First-principles data

monoclinic Li2TiO3 was studied in HSE06, where its net spin moment equals 0.00 μB/atom.

Within r2SCAN+rVV10, ZnBeVN3 (Cc) is found to have a net spin moment of 0.00 μB/atom.